Task: estimate the rev-vdW-DF2 result for Ru(cyclo[CH2CHCHCHCHCH])(C6H6) adsorbed on Ru(10-15).
Answer: shortest ruthenium-ruthenium bond from adsorbate to surface 2.53 Å, d$_{min}$(C–Ru), adsorbate C to surface Ru 2.17 Å, max. C-C bond length (adsorbate) 1.54 Å, longest Ru-C bond length in the adsorbate 2.44 Å, length of the Ru–H bond in the adsorbed state 1.95 Å and length of the C–H bond in the adsorbed state 1.15 Å